[r²SCAN] wurtzite AlN [P63mc], Ga on Al's site next to Y on Al's site, charge 0, atom: Y with 5 N at 2.16 to 2.92 Å, part of the defect: Y Bader charge q (ground state) = 1.96 e
[r²SCAN] cubic Y2O3 [Ia-3], Ge_Y–H_i pair, charge +2, on the Y site with 6 O at 2.25 to 2.33 Å, atom: Y with 6 O at 2.22 to 2.42 Å and 1 H at 2.33 Å, 2.3 Å from the defect: Y Bader charge q (ground state) = 2.20 e, Y Bader charge variation ΔQ with respect to the perfect lattice = 0.00 e
[r²SCAN] yttrium in place of an titanium atom in amorphous TiB2, mean over sites (remark: a learned potential made the glass): q_Bader(Y) = 1.52 e, QTAIM atomic volume of Y = 12.8 Å³, atomic magnetic moment of Y = 0 μB, separation of the yttrium atom from its closest neighbor = 2.42 angstrom